Crystal, Symmetry, System, Method, Remark, Result
h-BN, P63/mmc, "B on N's site next to B on N's site, at the measured lattice, charge 0, atom: B with 2 N at 1.45 to 1.48 Å and 1 B at 1.76 Å, bonded to the defect's own B", r²SCAN, -, net Bader charge on B in the ground state 1.61 e; change in B Bader charge relative to the perfect crystal -0.61 e
an extra B atom in amorphous Ru50Ta50, -, "in one cell, at the most stable site, with nearby atoms Ru 2.08, Ru 2.14, Ru 2.18, Ta 2.31, Ru 2.50, Ta 2.59, Ta 2.61, Ta 2.67 Å away", r²SCAN, a learned potential made the glass, Bader charge QB of boron -0.59 e; est. partial vol. of B 4.9 Å³; largest displacement magnitude among host atoms (on Ru) 0.22 angstrom